DFT results

La3LuO6 in P3m1, +3.6% uniaxial strain along [0001] by PET-OMat-S (machine-learned potential) → strain energy 5.569 meV/atom, tension-positive uniaxial stress 3.266 GPa
delafossite LaCuO<sub>2</sub>, uniaxial [11-20] strain of +2% by PBEsol → strain energy 2.482 meV/atom, tension-positive uniaxial stress 2.361 GPa
Mg<sub>2</sub>Ge<sub>2</sub>PBi<sub>3</sub> in C2, [001]–[010] shear strain: +6.75% by SOGGA → strain energy -2.232 meV/atom, stress in shear 0.437 GPa
KTlCu4Nb2S8 in Pm, -2% biaxial strain in the (100) plane by PBEsol → strain energy 2.786 meV/atom, half-trace of the in-plane stress tensor (compression negative) -1.054 GPa
BaGaAlSe4 in P4/nbm, +1.5% biaxial strain in the (001) plane, other dimensions held by MACE-MPA-0 (machine-learned potential) → strain energy 2.273 meV/atom, half-trace of the in-plane stress tensor (compression negative) 0.767 GPa
MgCd<sub>5</sub>S<sub>6</sub> in Cm, under biaxial strain of -3.6% in the (010) plane by r2SCAN → strain energy 17.29 meV/atom, half-trace of the in-plane stress tensor (compression negative) -3.014 GPa
MgCdSSe in P3m1, under biaxial strain of +2% in the (0001) plane by r2SCAN → strain energy 5.550 meV/atom, half-trace of the in-plane stress tensor (compression negative) 1.689 GPa
kesterite-type Cu<sub>2</sub>ZnGeTe<sub>4</sub>, uniaxial [100] strain of +1% by r2SCAN+D3(BJ)-ATM → strain energy 0.400 meV/atom, tension-positive uniaxial stress 0.484 GPa
B1 magnesia, uniaxial [111] strain of +1.5% by LDA → strain energy 2.264 meV/atom, tension-positive uniaxial stress 5.242 GPa
ScInN<sub>2</sub> in Pmmn, uniaxial [001] strain of -2% by PBEsol → strain energy 4.692 meV/atom, tension-positive uniaxial stress -6.238 GPa
Hf<sub>2</sub>GeN<sub>4</sub> in I-42d, uniaxial [001] strain of -2.4% by r2SCAN → strain energy 6.128 meV/atom, tension-positive uniaxial stress -6.605 GPa
Cs<sub>2</sub>Pb<sub>2</sub>I<sub>2</sub>Cl<sub>3</sub>Br in Amm2, [100]–[001] shear strain: +5.4% by PET-OMat-S (machine-learned potential) → strain energy 1.693 meV/atom, stress in shear 0.250 GPa
Ga3AlP2Sb2 in R3m, -2.4% uniaxial strain along [11-20] by CAM-B3LYP+SOC → strain energy 5.618 meV/atom, tension-positive uniaxial stress -3.121 GPa
MgAs<sub>2</sub>O<sub>6</sub> in P-31m, uniaxial [11-20] strain of -0.8% by PBEsol → strain energy 0.595 meV/atom, tension-positive uniaxial stress -2.367 GPa
cubic Laves phase NbCo<sub>2</sub>, under biaxial strain of +1% in the (001) plane by MACE-MPA-0 (machine-learned potential) → strain energy 2.091 meV/atom, half-trace of the in-plane stress tensor (compression negative) 2.601 GPa
InAl<sub>2</sub>NAs<sub>2</sub> in P3m1, under biaxial strain of +1.5% in the (0001) plane by PBEsol → strain energy 4.513 meV/atom, half-trace of the in-plane stress tensor (compression negative) 2.438 GPa
AuAlS2 in P2/c, +0.75% uniaxial strain along [001] by PBEsol → strain energy 0.362 meV/atom, tension-positive uniaxial stress 0.834 GPa
Ti2Pt2Ni2InAl in P-4m2, -1% uniaxial strain along [001] by SevenNet-0 (machine-learned potential) → strain energy 0.171 meV/atom, tension-positive uniaxial stress -0.368 GPa
Cd2Zn3S2Te3 in R3m, +1.6% biaxial strain in the (0001) plane by PBEsol → strain energy 3.932 meV/atom, half-trace of the in-plane stress tensor (compression negative) 1.457 GPa
Ge<sub>3</sub>Ga<sub>3</sub>Sb<sub>3</sub>SeS<sub>2</sub> in P31m, uniaxial [11-20] strain of +1% by r2SCAN+D3(BJ) → strain energy 0.667 meV/atom, tension-positive uniaxial stress 0.808 GPa
InSn in P4/mmm, uniaxial [100] strain of -2% by r2SCAN (remark: doubtful: the k-mesh, or the interpolation on it, may be too coarse) → strain energy 2.554 meV/atom, tension-positive uniaxial stress -1.447 GPa
InGaBP<sub>3</sub> in P3m1, under biaxial strain of -1% in the (0001) plane by PBEsol → strain energy 2.247 meV/atom, half-trace of the in-plane stress tensor (compression negative) -1.784 GPa
Mo2CrS2Se4 in P3m1, -3% biaxial strain in the (0001) plane, other dimensions held by LDA (remark: not the ground state; doubtful) → strain energy 27.87 meV/atom, half-trace of the in-plane stress tensor (compression negative) -8.563 GPa
β-digallium triselenide in Cc, (001) biaxial strain, ε<sub>∥</sub> = +1.6%, ε<sub>⊥</sub> = 0 by LDA → strain energy 3.499 meV/atom, half-trace of the in-plane stress tensor (compression negative) 1.391 GPa
AgHS in Aem2, under biaxial strain of -1.5% in the (100) plane by r2SCAN+D3(BJ) (remark: doubtful: it relaxed to a cell whose proportions differ from the given one's by over 8%) → strain energy 0.229 meV/atom, half-trace of the in-plane stress tensor (compression negative) -0.119 GPa
In<sub>3</sub>GaAs<sub>3</sub>Sb in Pm, uniaxial [001] strain of -1.5% by r2SCAN → strain energy 1.607 meV/atom, tension-positive uniaxial stress -1.189 GPa
Ga2Se2S in Cm, -3% biaxial strain in the (100) plane by PET-OMAD-S+D3(BJ) (machine-learned potential) → strain energy 18.21 meV/atom, half-trace of the in-plane stress tensor (compression negative) -4.779 GPa
Hg<sub>2</sub>Zn<sub>3</sub>S<sub>2</sub>Te<sub>3</sub> in R3m, under biaxial strain of +1% in the (10-10) plane by PET-OMat-S (machine-learned potential) → strain energy 1.237 meV/atom, half-trace of the in-plane stress tensor (compression negative) 0.726 GPa
SrCdBiF in P4/nmm, uniaxial [110] strain of -2% by PBEsol → strain energy 1.353 meV/atom, tension-positive uniaxial stress -0.922 GPa
Te2SeSO8 in Cm, +1% biaxial strain in the (010) plane by r2SCAN → strain energy 0.634 meV/atom, half-trace of the in-plane stress tensor (compression negative) 0.638 GPa
Sc2Se3 in Immm, -0.5% uniaxial strain along [010] by SCAN+rVV10 → strain energy 0.380 meV/atom, tension-positive uniaxial stress -0.708 GPa
Cs2CaI4 in I4/mmm, -0.8% biaxial strain in the (001) plane by PET-MAD-S 1.6 (machine-learned potential) → strain energy 0.610 meV/atom, half-trace of the in-plane stress tensor (compression negative) -0.242 GPa